Calculated properties

- sphalerite-type CdTe (110) surface, film 11.7 angstroms in thickness: HSE electron affinity 3.76 eV; vs experiment: CdTe (cubic, F-43m): electron affinity = 4.28 eV
- GeSi5 (I-4m2), (100) surface, 5.8 Å film, hydrogen-capped: WC electron affinity 3.41 eV
- cubic GaAs (110) surface, film 8.1 angstroms in thickness: GGA-PBE electron affinity 3.88 eV; vs experiment: electron affinity = 4.07 eV (single crystal, (110) face, photoelectric threshold minus gap)
- Cu2O (Pn-3m), (111) surface, 7.3 Å film: HSE03 electron affinity 3.86 eV; vs experiment: Cu2O (cuprite, Pn-3m): electron affinity = 3.1 eV (300 K, approximate value)
- BN (F-43m), (110) surface, 6.4 Å film: GGA-PBE electron affinity 4.30 eV; vs experiment: BN (cubic, F-43m): electron affinity = -0.3 eV
- VMo2ReS8, isolated sheet: rev-vdW-DF2 electron affinity 4.54 eV
- ordered SnS0.5Se1.5 (Pm, No. 6), isolated sheet, 3-layer: r2SCAN+D3(BJ) (remark: doubtful) electron affinity 5.44 eV
- Cs2NaInCl6 (Fm-3m), (110) surface, 14.8 Å film: PBEsol+D3 electron affinity 3.97 eV
- CdCl2 (R-3m, No. 166), isolated sheet, 3-layer: HSE06@PBE electron affinity 4.01 eV
- CdHgZnTe3 (010) surface (Imm2, No. 44), film 11.4 angstroms in thickness: HSE06@PBE electron affinity 3.95 eV
- ordered In0.75Ga0.25P (010) surface (Cm, No. 8), film 8.1 angstroms in thickness: GGA-PBEsol electron affinity 3.79 eV
- ordered Cd0.5Zn0.5Se0.5Te0.5 (11-20) surface (R3m, No. 160), film 12.7 angstroms in thickness: PBE0+D3(BJ)-ATM electron affinity 3.30 eV